[vdW-DF3-opt2] Nb5Se2 (I4/mmm, no. 139): formation energy = -0.45 eV/atom
[vdW-DF-cx] Bi2OSe2 (P4/nmm): formation energy = -0.68 eV/atom
[r²SCAN+rVV10] CdAlBiTe (R3m, no. 160): formation energy = -0.05 eV/atom
[r2SCAN meta-GGA] BaIn2Al2 (C2/m, no. 12), no spin: formation energy = -0.37 eV/atom
[r²SCAN+U] Ba2CuTeO6 (I4/mmm): formation energy = -2.09 eV/atom
[r2SCAN meta-GGA] SrCaCd2O4 (R-3m): formation energy = -2.17 eV/atom
[r2SCAN meta-GGA] Co3Al2Si (P-3m1, no. 164): formation energy = -0.52 eV/atom
[r²SCAN+rVV10] Cd4Te2SeS (I-4, no. 82): formation energy = -0.62 eV/atom
[r²SCAN+U] Rb2Cu9CdV6O26 (Pm): formation energy = -1.70 eV/atom
[r²SCAN+rVV10] ordered Sn0.25Si0.75 (P-4m2, no. 115): formation energy = 0.12 eV/atom
[r2SCAN meta-GGA] ZrTi2Sb (P42/mmc, no. 131): formation energy = -0.41 eV/atom
[r2SCAN meta-GGA] Tb2CuAl (P4/mmm, no. 123): formation energy = -0.34 eV/atom